DFT results

Q: What does DD-PBE0 on HSE06 geometries give for Ti on Al's site in wurtzite AlN (P63mc) (charge -1, spin 1, about C3v symmetry, nucleus: Al with 4 N at 1.85 to 1.92 Å, 2.93 Å from the atom with the most spin, mean of 3 alike) (remark: the isotropic part lacks core polarization)?
A: The isotropic hyperfine parameter a for ²⁷Al is 7.15 MHz and the ²⁷Al dipolar hyperfine coupling b (A∥ = a_iso + 2b) is 0.37 MHz.

Q: What does r2SCAN on HSE06 geometries give for Hf on Al's site next to a vacancy of Al in α-Al2O3 (R-3c) (charge +1, spin 3/2, about C1 symmetry, nucleus: Al with 6 O at 1.83 to 1.96 Å, 3.71 Å from the atom with the most spin) (remark: the ground state is unsure; the isotropic part lacks core polarization)?
A: The isotropic hyperfine parameter a for ²⁷Al is -11.7 MHz and the ²⁷Al dipolar hyperfine coupling b (A∥ = a_iso + 2b) is -0.36 MHz.